DFT results

At the PBE0 level, a neutral O interstitial (O_{i}) in alpha-PbO2 (calculated in a cell of 24 atoms) shows a computed widest band gap in the vicinity of the Fermi level of 0.761 eV and a computed occupied-unoccupied gap of 0.761 eV. In the lab, undoped PbO2 (β, P42/mnm) shows an optical gap of 1.7 eV.
According to MACE-MPA-0 (machine-learned potential), a neutral Cu vacancy in MoSi2-type Hf2Cu (I4/mmm) (27-atom cell, Hf-rich) has an E_f of 0.78 eV.
According to Stillinger-Weber (force field), orthorhombic ordered CdS0.5Se0.5 (Pmn21) has a bulk modulus of 57 GPa.
According to PBE, the monoclinic Hf2TaNbC4 (010) surface (C2/m) (4.8 Å thick film) has a specific surface energy of 3.51 J m-2.